At the HSE06 level, MnFeBr₆ in C2/c, monoclinic shows a size of the largest magnetic moment inside any iron atomic sphere of 4.02 μB, a size of the largest magnetic moment inside any manganese atomic sphere of 3.98 μB and a size of the largest magnetic moment inside any bromine atomic sphere of 0.16 μB.